Calculated properties

Task: estimate the CCSD(T)//ωB97X-D3(BJ) result for the gas-phase dissociative electron attachment e⁻ + TaO(NH2)2 → Ta(NH2)2⁻ + O (remark: not checked against measurements).
Answer: thermodynamic energy threshold E_thr at 0 K 7.93 eV

Task: estimate the ωB97M-V//ωB97X-D3(BJ) result for the gas-phase ion-pair formation e⁻ + SiCl2(OtBu) → SiCl(OtBu)⁺ + Cl⁻ + e⁻ (remark: not checked against measurements).
Answer: thermodynamic energy threshold E_thr at 0 K 7.78 eV

Task: estimate the r2SCAN-D4//ωB97X-D3(BJ) result for dissociative electron attachment to gas-phase POCl3 yielding PCl3⁻ + O (remark: not checked against measurements).
Answer: thermodynamic energy threshold E_thr at 0 K 3.87 eV

Task: estimate the PBE0-D3(BJ)//ωB97X-D3(BJ) result for dissociative electron attachment to gas-phase WOCl yielding WCl⁻ + O (remark: not checked against measurements).
Answer: thermodynamic energy threshold E_thr at 0 K 5.99 eV

Q: What does r2SCAN-D4//ωB97X-D3(BJ) give for the gas-phase DEA channel InCl2(OH) + e⁻ → InCl2⁻ + OH (remark: not checked against measurements)?
A: The thermodynamic energy threshold E_thr at 0 K is 0.13 eV.

Q: What does PBE0-D3(BJ)//ωB97X-D3(BJ) give for the gas-phase dissociative electron attachment e⁻ + Ti(NEtMe)3 → Ti(NEtMe)2⁻ + NEtMe (remark: not checked against measurements)?
A: The thermodynamic energy threshold E_thr at 0 K is 3.16 eV.

Q: What does B2GP-PLYP-D3(BJ)//ωB97X-D3(BJ) give for the gas-phase dissociative electron attachment e⁻ + SiCl2(OSiMe3) → SiCl2 + OSiMe3⁻ (remark: not checked against measurements)?
A: The thermodynamic energy threshold E_thr at 0 K is 1.06 eV.

Q: What does B2GP-PLYP-D3(BJ)//ωB97X-D3(BJ) give for the gas-phase dissociative ionization e⁻ + ZrF2(OH)2 → ZrF(OH)2⁺ + F + 2 e⁻ (remark: not checked against measurements)?
A: The thermodynamic energy threshold E_thr at 0 K is 13.52 eV.

Q: What does PBE0-D3(BJ)//ωB97X-D3(BJ) give for the gas-phase dissociative electron attachment e⁻ + RuCp(allyl) → RuCp⁻ + allyl (remark: not checked against measurements; a ground state's spin is unsure)?
A: The thermodynamic energy threshold E_thr at 0 K is 3.25 eV.

Task: estimate the CCSD(T)//ωB97X-D3(BJ) result for the gas-phase dissociative electron attachment e⁻ + SeCl(OEt) → Se(OEt) + Cl⁻ (remark: not checked against measurements).
Answer: thermodynamic energy threshold E_thr at 0 K -0.89 eV

Task: estimate the CCSD(T)//ωB97X-D3(BJ) result for the gas-phase DEA reaction CoCl2(OH) + e⁻ → CoCl(OH) + Cl⁻ (remark: not checked against measurements).
Answer: thermodynamic energy threshold E_thr at 0 K -1.47 eV

Task: estimate the r2SCAN-D4//ωB97X-D3(BJ) result for the gas-phase dissociative electron attachment e⁻ + C5Me5H → C5Me5 + H⁻ (parent molecule: pentamethylcyclopentadiene) (remark: not checked against measurements).
Answer: thermodynamic energy threshold E_thr at 0 K 2.38 eV

Q: What does r2SCAN-D4//ωB97X-D3(BJ) give for the gas-phase dissociative electron attachment e⁻ + SnEt2 → SnEt⁻ + C2H5 (remark: not checked against measurements)?
A: The thermodynamic energy threshold E_thr at 0 K is 0.83 eV.

Q: What does B2GP-PLYP-D3(BJ)//ωB97X-D3(BJ) give for the gas-phase ion-pair formation e⁻ + C3F8 → i-C3F7⁺ + F⁻ + e⁻ (parent molecule: octafluoropropane) (remark: not checked against measurements)?
A: The thermodynamic energy threshold E_thr at 0 K is 11.58 eV.

Task: estimate the r2SCAN-D4//ωB97X-D3(BJ) result for the gas-phase dissociative electron attachment e⁻ + InMe2(OAc) → InMe2⁻ + OAc (remark: not checked against measurements).
Answer: thermodynamic energy threshold E_thr at 0 K 3.06 eV

Q: What does ωB97M-V//ωB97X-D3(BJ) give for the gas-phase ion-pair formation e⁻ + tBuNH2 → tBu⁺ + NH2⁻ + e⁻ (parent molecule: tert-butylamine) (remark: not checked against measurements)?
A: The thermodynamic energy threshold E_thr at 0 K is 9.54 eV.

Task: estimate the B2GP-PLYP-D3(BJ)//ωB97X-D3(BJ) result for the gas-phase dissociative electron attachment e⁻ + AsOCl3 → AsOCl2⁻ + Cl (remark: not checked against measurements).
Answer: thermodynamic energy threshold E_thr at 0 K -1.43 eV

Q: What does r2SCAN-D4//ωB97X-D3(BJ) give for the electron-impact fragmentation of TeOBr gas into the cation TeO⁺ and the atomic anion Br⁻ (remark: not checked against measurements)?
A: The thermodynamic energy threshold E_thr at 0 K is 8.30 eV.

Task: estimate the PBE0-D3(BJ)//ωB97X-D3(BJ) result for the gas-phase DEA reaction CF3CH2I + e⁻ → CF3CHI + H⁻ (parent molecule: 1,1,1-trifluoro-2-iodoethane) (remark: not checked against measurements).
Answer: thermodynamic energy threshold E_thr at 0 K 3.51 eV

Task: estimate the B2GP-PLYP-D3(BJ)//ωB97X-D3(BJ) result for the dissociative (e,2e) ionization of gas-phase Ag(PF3) to PF3⁺ and neutral Ag (remark: not checked against measurements).
Answer: thermodynamic energy threshold E_thr at 0 K 11.35 eV

Task: estimate the CCSD(T)//ωB97X-D3(BJ) result for dissociative electron ionisation of an isolated CH2FO molecule into HCOF⁺, atomic hydrogen and 2 outgoing electrons (parent molecule: fluoromethoxy radical) (remark: not checked against measurements).
Answer: thermodynamic energy threshold E_thr at 0 K 12.68 eV

Task: estimate the B2GP-PLYP-D3(BJ)//ωB97X-D3(BJ) result for the gas-phase DEA reaction SnFI3 + e⁻ → SnI3 + F⁻ (remark: not checked against measurements).
Answer: thermodynamic energy threshold E_thr at 0 K 1.02 eV

Q: What does CCSD(T)//ωB97X-D3(BJ) give for the gas-phase DEA channel Co(NH2)2 + e⁻ → Co(NH2)⁻ + NH2 (remark: not checked against measurements)?
A: The thermodynamic energy threshold E_thr at 0 K is 2.65 eV.

Q: What does r2SCAN-D4//ωB97X-D3(BJ) give for the gas-phase dissociative electron attachment e⁻ + ZrMeCl → ZrCl⁻ + CH3 (remark: not checked against measurements; a ground state's spin is unsure)?
A: The thermodynamic energy threshold E_thr at 0 K is 1.99 eV.